Simulation summary

crystal	space group	case	functional	remark	result
MoCl₅ on the bare tantalum (110) surface	-	coverage 0.81 per nm², reacted: split into Mo (on Ta) and 5 × Cl (on Ta), 5 Mo-Cl bonds opened	vdW-DF2	the same calculation in r2SCAN+rVV10 missed its lab check; other products may be lower	energy of reactive adsorption from the gas phase, negative for exothermic adsorption -8.04 eV
monoclinic ZrO2	P21/c	Mg on Zr's site next to interstitial H, charge 0, spin 1/2, about C1 symmetry, nucleus: O with 1 Mg at 2.12 Å and 3 Zr at 2.15 to 2.26 Å, 2.61 Å from the atom with the most spin	DD-PBE0 on HSE06 geometries	this charge is never the stable one	isotropic part of the ¹⁷O hyperfine tensor -4.60 MHz; anisotropic part b of the ¹⁷O hyperfine interaction (A∥ = a_iso + 2b) -5.38 MHz; net unpaired spin inside the atomic Voronoi polyhedron 0.029 electrons
sapphire (alumina)	-	Hf_Al–Si_Al center, charge -1, spin 1/2, about C3 symmetry, nucleus: O with 3 Al at 1.85 to 1.95 Å and 1 Si at 1.87 Å, 1.87 Å from the atom with the most spin, mean of 3 alike	DD-PBE0 on HSE06 geometries	this charge is never the stable one	isotropic part of the ¹⁷O hyperfine tensor -94.2 MHz; anisotropic part b of the ¹⁷O hyperfine interaction (A∥ = a_iso + 2b) -12.9 MHz; quadrupolar coupling constant χ of oxygen-17 2.03 MHz; net unpaired spin inside the atomic Voronoi polyhedron 0.088 electrons
wurtzite aluminum nitride	P6₃mc, No. 186	Ga_Al–Ti_Al center, charge 0, spin 1/2, about C1 symmetry, nucleus: N with 2 Al at 1.87 Å, 1 Ga at 1.93 Å and 1 Ti at 2.05 Å, 2.05 Å from the atom with the most spin	HSE	-	¹⁴N isotropic hyperfine coupling constant -3.37 MHz; axial part b of the ¹⁴N hyperfine interaction (A∥ = a_iso + 2b) 0.96 MHz; quadrupolar coupling constant CQ for nitrogen-14 1.00 MHz; EFG asymmetry parameter η 0.62; net unpaired spin inside the atomic Voronoi polyhedron 0.023 electrons; s contribution to the site's PAW-sphere spin magnetisation -0.001 electrons
Zn/Sn co-substituted wurtzite GaN with cation-site fractions of 16.7% Zn and 16.7% Sn	-	σ = 0, Ga₃₂Zn₈Sn₈N₄₈ SQS (one configuration), homogeneous P reversal, wurtzite → h-BN-like → inverted wurtzite	r2SCAN+rVV10	this method missed its lab check; real films switch at far lower fields	intrinsic coercive field from the maximum slope of the switching path, forward 32.4 MV/cm; ideal coercive field from the steepest point of the switching energy profile, backward 32.1 MV/cm
GaAl₃P₄	P-43m, No. 215	Pd_Ga center, alloy with ordered site occupancies	DD-RSH-CAM	less sure for a partly filled d or f shell	(1+/0) CTL above the VBM 0.45 eV; (1+/0) CTL below the CBM 2.01 eV; (0/1-) CTL above the VBM 1.11 eV; (0/1-) CTL below the CBM 1.35 eV; (1-/2-) CTL above the VBM 1.95 eV; (1-/2-) CTL below the CBM 0.51 eV
Mg3CdTe4	P-43m	Cr on Mg's site, an ordered alloy	r2SCAN+rVV10 with HSE06 band edges	spin-orbit coupling matters here, and is left out; less sure for a partly filled d or f shell; a charge may not be stable; the host's gap may be too narrow; this method missed its lab check	(2+/1+) CTL above the VBM 0.03 eV; (2+/1+) CTL below the CBM 2.73 eV
α-cristobalite SiO₂(101) with 4.9 Si-H sites per nm²	-	C atom (in C2H5O2; bonded to H, 2 O and C) of reacted acetic acid (turned into C2H5O2 (with H from the slab, on Si)), 0.61 nm⁻² coverage	r2SCAN+rVV10	other products may be lower	C-H bond distance 1.09 Å; C-O bond length (min) 1.40 Å; longest C–O bond length 1.43 Å; length of the C–C bond 1.51 Å; Δz above the uppermost heavy atom of the adsorbate-free surface 2.1 Å